Simulation summary

* orthorhombic Ti$_{2}$IrZn$_{5}$ (Pbam): DFT (r2SCAN) worst-axis ρ$_{0λ}$ 46.4 ×10⁻¹⁶ Ω m²
* monoclinic Ba$_{5}$Zn$_{5}$Ga$_{2}$ (C2/m): DFT (r2SCAN) worst-axis ρ$_{0λ}$ 56.7 ×10⁻¹⁶ Ω m², charge-current spin polarization P$_{j}$ 4 %
* orthorhombic Ag$_{2}$Au (Cmcm): DFT (r2SCAN) worst-axis ρ$_{0λ}$ 10.3 ×10⁻¹⁶ Ω m²
* Sc2SnP (Cmcm): DFT (r2SCAN) worst-axis ρ$_{0λ}$ 42.4 ×10⁻¹⁶ Ω m²
* tetragonal gadolinium tetraboride (GdB$_{4}$) (P4/mbm): DFT (r2SCAN) worst-axis ρ$_{0λ}$ 55.8 ×10⁻¹⁶ Ω m²
* La5GaSn2 (I4/mcm): DFT (r2SCAN) worst-axis ρ$_{0λ}$ 53.6 ×10⁻¹⁶ Ω m², charge-current spin polarization P$_{j}$ 12 %
* monoclinic SrCu$_{3}$As$_{2}$ (C2/m): DFT (r2SCAN) worst-axis ρ$_{0λ}$ 56.5 ×10⁻¹⁶ Ω m²
* hexagonal Sc$_{3}$Zr$_{3}$PdTe$_{2}$ (P$\bar{6}$2m): DFT (r2SCAN) worst-axis ρ$_{0λ}$ 45.7 ×10⁻¹⁶ Ω m²
* monoclinic Y$_{2}$PdCu$_{2}$ (C2/m): DFT (r2SCAN) worst-axis ρ$_{0λ}$ 19.0 ×10⁻¹⁶ Ω m²
* rhombohedral La$_{2}$Rh$_{2}$Ir$_{5}$ (R$\bar{3}$m): DFT (r2SCAN) worst-axis ρ$_{0λ}$ 23.5 ×10⁻¹⁶ Ω m²
* Mg2RuGe (P63/mmc): DFT (r2SCAN) worst-axis ρ$_{0λ}$ 17.2 ×10⁻¹⁶ Ω m²
* orthorhombic Y$_{2}$CuAg (Amm2): DFT (r2SCAN) worst-axis ρ$_{0λ}$ 18.1 ×10⁻¹⁶ Ω m²
* orthorhombic CaMg$_{5}$Pt$_{2}$ (Immm): DFT (r2SCAN) worst-axis ρ$_{0λ}$ 14.3 ×10⁻¹⁶ Ω m²
* Ti5MoSn2 (I4/mmm): DFT (r2SCAN) worst-axis ρ$_{0λ}$ 25.6 ×10⁻¹⁶ Ω m²
* orthorhombic Ba$_{5}$Au$_{6}$ (Cmmm): DFT (r2SCAN) worst-axis ρ$_{0λ}$ 49.2 ×10⁻¹⁶ Ω m²
* ZrTa3 (Cmmm): DFT (r2SCAN) worst-axis ρ$_{0λ}$ 9.22 ×10⁻¹⁶ Ω m²